| compound | space group | system | theory | remark | specific surface energy [J m-2] | expt. |
|---|---|---|---|---|---|---|
| Mg3Sc | Pm-3m | (111) surface, 5.2 Å film | DFT-PBE | - | 0.93 | - |
| MgY2C2 | P-6m2 | (11-20) surface, 3.7 Å film | DFT (LDA) | doubtful: it includes the strain energy of another functional's geometry | 1.04 | - |
| Rb2SiF6(110) surface | #225 | 9.1 Å film | DFT-r2SCAN | - | 0.22 | - |
| Be-Ta compound BeTa2 | #140 | (101) slab, 5.7 Å film | PET-OMAD-S (machine-learned potential) | - | 3.00 | - |
| WC-type NbN(11-20) surface | - | 5.9 Å film | PET-MAD-S 1.6 (machine-learned potential) | - | 3.23 | - |
| Pt2CdSn | P-6m2 | (11-20) surface, 6.2 Å film | PET-OMAD-S (machine-learned potential) | - | 1.13 | - |
| GaBP2(11-20) surface | #156 | 7.0 Å film | DFT-PBE | doubtful: it includes the strain energy of another functional's geometry | 0.43 | - |
| lautite (CuAsS) | - | (010) slab, 7.7 Å film | DFT-PBE | - | 0.37 | - |
| LaCoSi | P4/nmm | (100) surface, 10.0 Å film | optB86b-vdW | doubtful: it includes the strain energy of another functional's geometry | 1.37 | - |
| fcc Ca(110) surface | #225 | 5.8 Å film | DFT-PBE | doubtful: it includes the strain energy of another functional's geometry | 0.55 | - |
| Al2NP | P3m1 | (11-20) surface, 5.2 Å film | PET-OMat-S (machine-learned potential) | - | 0.68 | - |
| TiAu4 | I4/m | (110) surface, 13.7 Å film | EAM (force field) | - | 1.16 | - |
| zinc-blende ZnO(110) surface | - | 8.2 Å film | SevenNet-0 (machine-learned potential) | - | 0.87 | - |
| scandium indium nitride Sc2InN3 | #139 | (110) slab, 6.7 Å film | PET-MAD-S 1.6+D3(BJ) (machine-learned potential) | - | 1.50 | - |
| face-centered cubic Ag(001) surface | - | 10.1 Å film | DFT-PBEsol | - | 1.07 | Ag (Fm-3m): mean surface energy 1.13 J/m² (solid-vapor) |
| W-Mo compound W5Mo | #65 | (010) slab, 6.8 Å film | EAM (force field) | - | 2.50 | - |
| calcium cobalt arsenide CaCo2As2 | #139 | (101) slab, 7.4 Å film | CHGNet 0.3.0 (machine-learned potential) | - | 0.79 | - |
| Cu-In compound CuIn2 | #12 | (010) slab, 7.1 Å film | DFT-PBE | - | 0.39 | - |
| HfO2 | P42/nmc | (100) surface, 5.4 Å film | DFT-PBEsol | doubtful: it includes the strain energy of another functional's geometry | 1.92 | - |
| β-Lu2Si2O7(110) surface | - | 5.3 Å film | DFT-PBE | doubtful: it includes the strain energy of another functional's geometry | 1.02 | - |
| α-PbF2 | Pnma | (001) surface, 7.6 Å film | DFT (LDA) | doubtful: it includes the strain energy of another functional's geometry | 0.48 | - |
| Mg2Cl3Br | P-6m2 | (11-20) surface, 6.5 Å film | DFT-PBEsol | - | 0.08 | - |
| B2NP(11-20) surface | #160 | 5.8 Å film | optB88-vdW | doubtful: it includes the strain energy of another functional's geometry | 0.09 | - |
| Ti-W compound TiW4 | #12 | (110) slab, 8.4 Å film | DFT-r2SCAN | doubtful: it includes the strain energy of another functional's geometry | 3.59 | - |
| Ge2SiC(11-20) surface | #160 | 7.1 Å film | PET-OMAD-S (machine-learned potential) | - | 0.90 | - |
| Nb(110) surface | #229 | 11.7 Å film | DFT-PBE | - | 2.10 | Nb (Im-3m): mean surface energy 2.1 J/m² (high temperature, printed temperature unit doubtful) |
| GeTiO4(100) surface | #65 | 13.0 Å film | rigid-ion Morse (force field) | - | 1.84 | - |
| Nb2CN(11-20) surface | #156 | 5.0 Å film | PET-MAD-S 1.6 (machine-learned potential) | - | 1.75 | - |
| t-Te(0001) surface | - | 4.0 Å film | PET-MAD-S 1.6 (machine-learned potential) | - | 0.34 | - |
| NiAs-type NiTe(10-10) surface | #194 | 3.4 Å film | PET-OMat-S (machine-learned potential) | - | 0.46 | - |
| face-centered cubic Pd(001) surface | - | 7.8 Å film | SevenNet-0 (machine-learned potential) | - | 1.27 | Pd (fcc, Fm-3m): mean surface energy 2.1 J/m² |
| Ag-Pd compound Ag3Pd | #221 | (111) slab, 7.1 Å film | PET-OMat-S (machine-learned potential) | - | 0.87 | - |